Relaxed structures from a DFT study of the reaction AlH3(N(CH3)3)* → AlH2(N(CH3)3)* + H* on Al-terminated θ-CuAl2(001) precovered with 1.1 iPr-amd per nm²

They can include metastable forms and reference structures, such as a clean host or a free molecule. Learned potentials proposed many of the starting structures, and made any amorphous part.

A slab (Al80C16Cu30H34N4), relaxed in rev-vdW-DF2 with the first 60 atoms held:
164
Lattice="13.5152 0 0 0 13.5152 0 0 0 25" pbc="T T F"
Al 2.275 0.068 6
Al 5.474 0.428 6
Al 13.447 2.275 6
Al 3.131 2.635 6
Al 7.681 2.771 6
Al 10.88 3.131 6
Al 5.338 4.978 6
Al 8.537 5.338 6
Al 13.087 5.474 6
Al 2.771 5.834 6
Al 10.744 7.681 6
Al 0.428 8.041 6
Al 4.978 8.177 6
Al 8.177 8.537 6
Al 2.635 10.384 6
Al 5.834 10.744 6
Al 10.384 10.88 6
Al 0.068 11.24 6
Al 8.041 13.087 6
Al 11.24 13.447 6
Cu 0 0 7.218
Cu 9.461 1.352 7.218
Cu 5.406 2.703 7.218
Cu 1.352 4.055 7.218
Cu 10.812 5.406 7.218
Cu 6.758 6.758 7.218
Cu 2.703 8.109 7.218
Cu 12.164 9.461 7.218
Cu 8.109 10.812 7.218
Cu 4.055 12.164 7.218
Al 3.987 0.924 8.435
Al 7.186 1.284 8.435
Al 11.736 1.419 8.435
Al 1.419 1.779 8.435
Al 9.393 3.627 8.435
Al 12.591 3.987 8.435
Al 3.627 4.122 8.435
Al 6.826 4.482 8.435
Al 1.284 6.33 8.435
Al 4.482 6.69 8.435
Al 9.033 6.826 8.435
Al 12.232 7.186 8.435
Al 6.69 9.033 8.435
Al 9.889 9.393 8.435
Al 0.924 9.529 8.435
Al 4.122 9.889 8.435
Al 12.096 11.736 8.435
Al 1.779 12.096 8.435
Al 6.33 12.232 8.435
Al 9.529 12.591 8.435
Cu 0 0 9.653
Cu 9.461 1.352 9.653
Cu 5.406 2.703 9.653
Cu 1.352 4.055 9.653
Cu 10.812 5.406 9.653
Cu 6.758 6.758 9.653
Cu 2.703 8.109 9.653
Cu 12.164 9.461 9.653
Cu 8.109 10.812 9.653
Cu 4.055 12.164 9.653
Al 2.288 0.129 10.76
Al 5.462 0.416 10.784
Al 13.468 2.287 10.848
Al 10.901 3.127 10.775
Al 5.29 4.962 10.787
Al 8.517 5.297 10.793
Al 13.108 5.513 10.793
Al 2.775 5.827 10.787
Al 10.712 7.697 10.809
Al 0.442 8.039 10.826
Al 4.963 8.196 10.818
Al 8.166 8.534 10.81
Al 2.665 10.385 10.845
Al 5.82 10.741 10.83
Al 10.385 10.892 10.81
Al 0.112 11.251 10.792
Al 7.986 13.079 10.773
Al 11.231 13.426 10.8
Al 3.122 2.656 10.866
Al 7.652 2.743 10.866
Cu 9.383 1.331 12.133
Cu 1.35 4.05 12.127
Cu 10.791 5.442 12.106
Cu 6.701 6.728 12.124
Cu 12.159 9.468 12.129
Cu 8.061 10.82 12.131
Cu 4.071 12.145 12.114
Cu 0.002 0.083 12.152
Cu 5.366 2.69 12.158
Cu 2.744 8.153 12.176
Al 3.822 0.911 13.004
Al 7.029 0.936 13.015
Al 11.674 1.528 12.995
Al 12.547 4.001 13.027
Al 6.881 4.448 13.048
Al 4.36 6.386 13.018
Al 6.513 9.03 12.978
Al 0.944 9.69 13.002
Al 9.583 12.557 13.032
Al 9.381 3.637 13.082
Al 1.314 6.324 13.115
Al 8.995 6.861 13.074
Al 12.328 7.163 13.058
Al 9.851 9.344 13.064
Al 12.088 11.764 13.08
Al 1.787 12.199 13.081
Al 1.314 1.872 13.396
Al 3.445 3.853 13.448
Al 4.016 9.989 13.387
Al 6.158 11.919 13.456
H 5.307 3.757 15.091
H 8.051 11.806 15.071
H 12.915 1.41 15.173
H 2.306 9.165 15.174
N 1.259 2.228 15.33
N 3.335 3.29 15.33
N 4.032 10.236 15.336
N 6.075 11.368 15.339
H 12.583 3.707 15.946
C 0.026 1.758 16.018
C 2.317 2.718 15.995
C 4.654 3.562 15.968
H 7.873 9.486 16.04
C 2.884 9.583 16.022
C 5.08 10.752 16.001
H 1.62 11.335 15.974
C 7.411 11.615 15.959
H 5.144 1.448 16.067
H 7.156 0.238 16.179
H 4.257 5.672 16.188
H 4.068 7.808 16.433
H 0.88 13.322 16.44
C 8.066 10.399 16.625
H 9.156 10.554 16.646
C 5.314 2.363 16.655
H 6.401 2.536 16.698
C 12.725 2.882 16.662
C 1.927 10.565 16.698
C 4.706 4.86 16.776
C 7.51 12.903 16.779
C 0.181 0.516 16.904
H 11.729 2.5 16.933
H 2.359 7.682 16.902
C 3.228 8.358 16.881
H 12.719 0.014 16.989
H 5.758 5.124 16.975
H 1.019 10.032 17.022
H 8.566 13.087 17.035
C 2.398 2.556 17.496
C 5.168 10.594 17.502
H 13.182 3.298 17.571
H 2.353 11.068 17.578
H 2.742 1.54 17.741
H 4.968 2.191 17.683
H 4.185 4.807 17.743
H 7.738 10.231 17.66
H 6.936 12.88 17.717
H 5.556 9.597 17.76
H 0.53 0.736 17.922
H 3.088 3.27 17.945
H 3.483 8.603 17.92
H 5.829 11.341 17.943
H 1.42 2.693 17.962
H 4.185 10.695 17.966
